Calculated properties

1. indium-doped GaN, hexagonal BN-like polymorph with planarity enforced, 33.3% cation-site doping, film constrained in plane to the (0001) net of the wurtzite phase, equibiaxial strain +2%, alloy modeled by one Ga32In16N48 SQS: r2SCAN+rVV10 (remark: not checked against measurements) total energy difference with respect to the wurtzite-phase film 424.5 meV per formula unit
2. boron-doped Al0.75Sc0.25N, hexagonal BN-like polymorph with planarity enforced, 8.33% cation-site doping, film constrained in plane to the (0001) net of the wurtzite phase, equibiaxial strain -3%, alloy modeled by one Al32Sc12B4N48 SQS: r2SCAN+rVV10 (remark: not checked against measurements) total energy difference with respect to the wurtzite-phase film 345.4 meV per formula unit
3. scandium-doped GaN, hexagonal BN-like polymorph with planarity enforced, 25% cation-site doping, film constrained in plane to the (0001) net of the wurtzite phase, equibiaxial strain +1%, alloy modeled by one Ga36Sc12N48 SQS: r2SCAN (remark: not checked against measurements) total energy difference with respect to the wurtzite-phase film 334.9 meV per formula unit
4. boron-doped GaN, hexagonal BN-like polymorph with planarity enforced, 8.33% cation-site doping, film constrained in plane to the (0001) net of the wurtzite phase, equibiaxial strain -3%, alloy modeled by one Ga44B4N48 SQS: r2SCAN+rVV10 (remark: not checked against measurements) total energy difference with respect to the wurtzite-phase film 566.4 meV per formula unit